InGaAsSb in Cm, monoclinic; PET-MAD-S 1.6 (machine-learned potential); volume per atom: 29 A^3/atom
SnGe₂SiO₈ in P2, monoclinic; DFT-PBE (remark: doubtful); harmonic mean of the directional hole effective masses: 2.124 m_0
In2GaAl2P5 in Cm, Mg substituting for In (site 2 of 2), 1 in 6; DFT-PBE; calculated largest spacing between adjacent energy levels near the Fermi level: 1.581 eV; calculated E_LUMO − E_HOMO: 0.000 eV
In8TeSeS6 in Cm; PET-OMAD-S (machine-learned potential) (remark: doubtful: it relaxed to a cell whose proportions differ from the given one's by over 8%); G_H: 17.24 GPa; VRH Young's modulus: 43.22 GPa; ω_max(Γ) of the simulation cell: 300.1 cm-1; E_mix (ref. In₄SeS₃ and In₄TeS₃, both Pm): 2.011 meV atom⁻¹; Poisson's ratio (Voigt–Reuss–Hill average): 0.254; polycrystalline longitudinal sound velocity: 3.069 km/s
Be₂Cd₃S₄Te(100) surface in I4̄m2, tetragonal, 3.9 Å thick film; DFT-PBEsol; surface energy γ: 0.3 J/m^2
WAs(101̄0) surface in P6₃mc, hexagonal, 5.2 Å thick film; DFT (LDA); electron work function: 5.0 eV
alpha-hafnium(101̄0) surface, 21.9 Å thick film; rev-vdW-DF2 (remark: doubtful: it includes the strain energy of another functional's geometry); surface energy γ: 2.1 J/m^2
Cd₂SeTe in P3m1, trigonal; PET-OMat-S (machine-learned potential); E_f: -0.5 eV/atom